Simulation summary

formula  system  theory  strain-induced change in total energy [meV atom⁻¹]  mean biaxial stress (tension positive) [GPa]
monoclinic indium digermanate  +2.4% biaxial strain in the (010) plane  PET-MAD-S 1.6 (machine-learned potential)  9.662  5.030